Calculated properties

the surface reaction Rh(CH2CHCH2)3(ads) + H(ads) → Rh(CH2CHCH2)2(ads) + CH3CHCH2(ads) on Rh(111) was studied in optB88-vdW//rev-vdW-DF2 (remark: the same calculation in rev-vdW-DF2 missed its lab check; the barrier may be far too high, as the path may not begin at the reactant's lowest pose; only an estimate, as no saddle converged), where its E_act vs. separately adsorbed reactants equals 0.76 eV.